At the BEEF-vdW level, a neutral vacancy on the Ir sublattice (V_Ir) (site 4 of 5) in RuIr (Cm, No. 8) (30-atom cell) shows a DOS near EF (about ±0.4 eV) of 1.006 states/eV per atom. According to vdW-DF-cx, Nb4O5 (P4_2/nmc, No. 137) has a DOS near EF (about ±0.4 eV) of 0.321 states/eV per atom. At the vdW-DF-C09 level, La2Ir4AlSn3 (P-4m2, No. 115) shows a DOS near EF (about ±0.4 eV) of 0.624 states/eV per atom. According to HSE06, UNi4Zn (F-43m, No. 216) has a DOS near EF (about ±0.4 eV) of 0.684 states/eV per atom. At the PBEsol level, a substitutional Pd impurity at the Co site (Pd_Co) (8-fold site) in Ru3Co3Ni2Al4 (P2/m, No. 10) (16.7% Pd) shows a DOS near EF (about ±0.4 eV) of 0.968 states/eV per atom, a spin polarisation near the Fermi level of -8.08 % and a largest atomic spin magnetic moment of 0.807 μ_B. According to HSE06, a neutral vacancy on the Nb sublattice (V_Nb) (next to 13 Nb and 1 Rh) in Nb8Rh (I4/mmm, No. 139) (27-atom cell) has a DOS near EF (about ±0.4 eV) of 0.718 states/eV per atom. At the r2SCAN level, a neutral Ca-on-Te antisite (next to 3 Ca, 1 Sc and 2 Y) in Ca4Y3ScTe8 (R-3m) (32-atom cell) shows a DOS near EF (about ±0.4 eV) of 0.492 states/eV per atom. At the HSE06 level, a substitutional Re impurity at the Mn site (Re_Mn) in ZrMnIr (C2/m, No. 12) (1 in 12) shows a DOS near EF (about ±0.4 eV) of 0.591 states/eV per atom, a spin polarisation near the Fermi level of -1.36 %, a cell spin magnetic moment of 2.855 μ_B and a largest atomic spin magnetic moment of 3.698 μ_B. At the r2SCAN level, a neutral vacancy on the Ga sublattice (V_Ga) in TiNb2Ga4 (I4/mmm, No. 139) (28-atom cell) shows a DOS near EF (about ±0.4 eV) of 0.492 states/eV per atom. At the SCAN+rVV10 level, pyrite IrO2 shows a DOS near EF (about ±0.4 eV) of 0.608 states/eV per atom. At the vdW-DF2 level, ZrPt2Se4Te2 (P3m1) shows a DOS near EF (about ±0.4 eV) of 0.291 states/eV per atom. At the LAK level, a neutral Al-on-Pt antisite (Al_Pt) in RhPtAl2 (Cmmm, No. 65) (32-atom cell) shows a DOS near EF (about ±0.4 eV) of 0.304 states/eV per atom. At the PBEsol level, a neutral vacancy on the Nb sublattice (V_Nb) in MgNbGa2 (P4/mmm, No. 123) (32-atom cell) shows a DOS near EF (about ±0.4 eV) of 0.418 states/eV per atom. At the HSE06 level, Ti3AlC (C2/m, No. 12) shows a DOS near EF (about ±0.4 eV) of 0.456 states/eV per atom. According to PBEsol, a substitutional Ru impurity at the Ti site (Ru_Ti) in B11 TiAu (P4/nmm, No. 129) (1 in 16) has a DOS near EF (about ±0.4 eV) of 0.661 states/eV per atom. According to r²SCAN-L, Y2IrIn (P4/mmm, No. 123) has a DOS near EF (about ±0.4 eV) of 0.558 states/eV per atom.